DFT results

ScFeO3 [R-3], on the lattice of GaFeO3
functional: GGA-PBEsol
magnetic moment: 0.00 μB/atom

MoSSe [P3m1]
functional: LDA
cell volume per atom: 17.8 Å^3/atom

SnPtAlLi [F-43m]
functional: GGA-PBEsol
single-crystal elastic constant C44: 33.32 GPa
Hill-averaged Poisson ratio: 0.406
polycrystalline longitudinal sound velocity: 3.916 km/s
shear sound speed (polycrystalline): 1.558 km/s
Debye temperature (elastic): 208.6 K

Mo2Ta2SeTe7 [Pm], +2.25% isotropic strain within the (001) plane
functional: r2SCAN+SOC
density of electronic states g(E) within roughly 0.4 eV on either side of the Fermi level: 0.436 states/eV per atom

MnMgO3 [R-3]
functional: GGA-PBE
magnetic moment: 0.00 μB/atom

Al4InP5 [R3m]
functional: GGA-PBE
unit-cell edge length a: 3.954 Å
lattice parameter c: 48.51 Å
ρ_calc: 2.865 g/cc
nearest-neighbor distance averaged over all atoms: 2.395 Å
distance from aluminum to the closest atom in its first coordination shell: 2.366 Å
maximum first-shell Al–neighbour separation r_max: 2.409 Å

NbW4C5 [P-6m2]
functional: r²SCAN
density of electronic states g(E) within roughly 0.2 eV on either side of the Fermi level: 0.242 states/eV per atom

lanthanum silver oxysulfide [P3m1]
functional: GGA-PBE
theoretical smallest direct gap: 0.175 eV

GaSc3N4 [R-3m]
functional: SevenNet-0 (machine-learned potential)
cell volume per atom: 11.0 Å^3/atom

TiWSe3Te, two-dimensional (2D) nanosheet, under an in-plane biaxial strain of -1.5%
functional: revPBE
density of electronic states g(E) within roughly 0.2 eV on either side of the Fermi level: 0.541 states/eV per atom

Ti3V3C2N4 [C2/m], +2.4% biaxial strain in the (001) plane
functional: r²SCAN
cell volume per atom: 9.6 Å^3/atom

high tridymite (silicon dioxide), -1% isotropic strain within the (11-20) plane
functional: GGA-PBE
direction-averaged in-plane stress σip (positive for tension): -2.197 GPa

NaSb [F-43m]
functional: r²SCAN
density of electronic states g(E) within roughly 0.2 eV on either side of the Fermi level: 1.932 states/eV per atom
Fermi-surface average of vF: 3.087 10⁵ m/s
energy per atom referenced to the P21/c structure: 1055 meV/atom

Cu3AgPt2 [Pm]
functional: MACE-MPA-0 (machine-learned potential)
formation energy: -0.06 eV atom⁻¹

NbBiLi2O6 [R-3]
functional: vdW-DF
bulk elastic modulus: 97 GPa

Ti3HfO8 [C2/m], +3% isotropic strain within the (100) plane
functional: GGA-PBEsol
cell volume per atom: 11.1 Å^3/atom